r2SCAN+rVV10 run on K2CuVSe4 [Fddd] finished: calculated band gap = 1.16 eV
r2SCAN+U+rVV10 run on CuAl3Si2O9 [Cm] finished: net moment = 0.00 μB/atom
DFT-r2SCAN run on YAu3Zn2 [Pmmn] finished: shear modulus = 27 GPa, Young's modulus = 75 GPa
DFT-r2SCAN run on TiTaOs2 [Fm-3m] finished: net moment = 0.00 μB/atom
DFT-r2SCAN run on Mg25Te2S23 [Immm] finished: net moment = 0.00 μB/atom
DFT-r2SCAN run on Hf2Ru5Ga2 [P-3m1] finished: volume = 15.1 Å³/atom
DFT-r2SCAN run on K2Pt3S4 [Fmmm] finished: shear modulus = 10 GPa, Young's modulus = 26 GPa
r2SCAN+U+rVV10 run on SrV2F12 [P2_1] finished: bulk modulus = 18 GPa
DFT-r2SCAN run on Ba24Ir(BO3)8P7 [P-3m1] finished: electronic permittivity by r2SCAN = 5.01
RPBE run on NiIn3 [P-3m1], (11-20) surface, spin-restricted finished: work function = 3.96 eV
DFT-r2SCAN run on IrPd12Pt12Cu7 [Pm-3m] finished: bulk modulus = 218 GPa
r2SCAN+rVV10 run on Tl4Au3Te4 [C2/m], (11-1) surface finished: work function = 4.74 eV
DFT-r2SCAN run on Ac3O3(BO3) [Cmc21] finished: net moment = 0.00 μB/atom
DFT-r2SCAN run on ScZr2Ni2 [C2/m] finished: volume = 18.0 Å³/atom
DFT-HSE06 run on AcInO3 [Pnma] finished: volume = 14.6 Å³/atom
r2SCAN+rVV10 run on CsCd4As3 [P4/mmm] finished: bulk modulus = 33 GPa
the study of a defect in HSE06 (with r2SCAN's lattice and size correction) run on inverse spinel MgGa2O4 [Imma], H at an interstitial site (H(i)) finished: defect's donor level by HSE06, below the conduction-band bottom = 0.30 eV, defect's acceptor level by HSE06, above the valence-band top = 4.25 eV, defect's deepest level by HSE06, from the nearer band edge = 0.30 eV, formation energy of interstitial H⁺ at the valence-band top, from H2 gas, by HSE06 = -1.74 eV
DFT-r2SCAN run on ScTi3C3N [P4/nmm] finished: density = 4.74 g/cm³, energy above competing phases = 32 meV/atom, cohesive energy = 6.96 eV/atom, states at Fermi level = 0.12 per eV per atom
DFT-HSE06 run on K2ZnO2 [Ibam] finished: volume = 16.9 Å³/atom
DFT-HSE06 run on orthorhombic SiAs2 finished: calculated band gap = 1.74 eV
DFT-r2SCAN run on Ti8VB18 [P6/mmm] finished: shear modulus = 265 GPa, Young's modulus = 596 GPa
DFT-r2SCAN run on Gd3In5 [Cmcm], (001) surface finished: surface energy = 1.03 J/m2
r2SCAN+U run on La16Ni7VO24F16 [P-1] (remark: the magnetic order is undecided) finished: largest atomic moment = 1.68 μB, magnetisation = 0.07 T, lead of parallel spins over the best other order = -45.5 meV per magnetic atom
r2SCAN+rVV10 run on Ni3P [Pnma], (001) surface, no spin finished: surface energy = 2.15 J/m2